Q: What does r²SCAN give for Au$_{2}$BiP$_{2}$ (gold bismuth phosphide) (space group Cmcm)?
A: The distance between nearest phosphorus atoms is 2.20 Å, the d$_{NN}$(Au–P) is 2.34 Å and the d$_{NN}$(Au–Bi) is 2.90 Å.